{"compound": "(100)-oriented Si0.5Ge0.5 with a bare surface (tilted dimers, p(2×2) superstructure)", "system": "C atom (bonded to 3 C) of intact adsorbed Ru(EtCp)2, adsorbed at a surface density of 0.82 × 10¹⁴ per cm²", "method": "r2SCAN on r2SCAN+rVV10 geometries", "remark": "one random arrangement of the alloy; partly dissociated, with a bond stretched by over 18%; less sure, as electrons probably drifted into a level that the hole pulls down", "Bader charge on C in the core-hole state, including the charge of the hole [e]": -1.17, "gain in QTAIM electron population of the adsorbate due to the core hole (exaggerates the charge transfer)": 0.36}
{"compound": "amorphous HfO2 with 6.7 F atoms/nm²", "system": "C atom (bonded to 3 H and N; one of 4 alike) of intact adsorbed SiMe2(NMe2)2, adsorbed at a surface density of 0.84 × 10¹⁴ per cm²", "method": "r2SCAN on r2SCAN+rVV10 geometries", "remark": "one small patch, and a learned potential made the glass; the surface is metastable, as it has a lower form", "Bader effective charge of carbon in the ground state [e]": 0.30, "Bader charge on C in the core-hole state, including the charge of the hole [e]": -0.80, "gain in QTAIM electron population of the adsorbate due to the core hole (exaggerates the charge transfer)": 0.09, "full span of initial-state C 1s XPS shifts within the set of like atoms (highest − lowest) [eV]": 0.37}